Simulation summary

Q: What does PBEsol ΔSCF on r2SCAN+rVV10 geometries give for a Br atom (in Br2Si; bonded to Si, and to Ru of the surface) of reacted SiBr4 (split into Br2Si (on O and Ru) and 2 × Br (on Ru)) on Ru(0001), with a quarter layer of O in hcp hollows (2×2) (coverage 0.99 per nm²) (remark: not checked against measurements; other products may be lower)?
A: The Br 3d5/2 binding energy plus the adsorbate-free surface's work function minus the 3d5/2 binding energy of Br bonded to Si in gaseous SiBr4 is -2.24 eV.